First-principles data

When Ga3Pb (Pm-3m, cubic) is calculated with WC (remark: doubtful), the density of states within about 0.2 eV of the Fermi energy is 0.349 states/eV per atom and the average Fermi velocity is 12.89 10⁵ m/s.
We ran WC on Heusler MnRh2Ge (Fm-3m) and found that its density of states within about 0.2 eV of the Fermi energy is 0.499 states/eV per atom, its average Fermi velocity is 3.905 10⁵ m/s, its spin polarization around the Fermi energy is 12.58 % and its highest spin magnetic moment among all atomic sites is 3.613 Bohr magnetons.